First-principles data

Formula, Symmetry, System, Functional, Result
ordered Hg0.25Zn0.75S, P-43m, carriers: electrons, "PBEsol, with HSE06's band energies", "best-axis electron mobility from a full-matrix-element calculation 410 cm²/(V s); electron weighted mobility μ_w (mobility × DOS mass^(3/2)) 31 cm²/(V s); electron momentum relaxation time 44 fs; thermopower magnitude at an electron density of 10¹⁸ cm⁻³ from the same model 240 μV/K; relative contribution of acoustic phonons to the resistivity for conduction electrons, to the nearest 5 per cent 0.00 %; DOS effective mass m*_d of electrons with HSE06 band energies 0.18 m_e"
zinc-blende Sn0.5Si0.5, -, carriers: both, "PBEsol, with HSE06's band energies", "best-axis electron mobility from a full-matrix-element calculation 820 cm²/(V s); electron weighted mobility μ_w (mobility × DOS mass^(3/2)) 950 cm²/(V s); electron momentum relaxation time 97 fs; thermopower magnitude at an electron density of 10¹⁸ cm⁻³ from the same model 440 μV/K; relative contribution of acoustic phonons to the resistivity for conduction electrons, to the nearest 5 per cent 75 %; DOS effective mass m*_d of electrons with HSE06 band energies 1.10 m_e"
Be2Si2C3, I-4m2, carriers: electrons, "PBEsol, with HSE06's band energies", "best-axis electron mobility from a full-matrix-element calculation 1900 cm²/(V s); μ_e ⊥ c (tetragonal, trigonal or hexagonal) 1600 cm²/(V s); electron mobility along the c axis 1900 cm²/(V s); electron weighted mobility μ_w (mobility × DOS mass^(3/2)) 630 cm²/(V s); electron momentum relaxation time 290 fs; thermopower magnitude at an electron density of 10¹⁸ cm⁻³ from the same model 360 μV/K"
boron monoselenide, P-3m1, carriers: electrons, "PBEsol, with HSE06's band energies", best-axis electron mobility from a full-matrix-element calculation 500 cm²/(V s); μ_n (basal plane) 500 cm²/(V s); mobility of electrons along the unique axis c of a uniaxial crystal 420 cm²/(V s); electron weighted mobility μ_w (mobility × DOS mass^(3/2)) 870 cm²/(V s); electron momentum relaxation time 97 fs; thermopower magnitude at an electron density of 10¹⁸ cm⁻³ from the same model 470 μV/K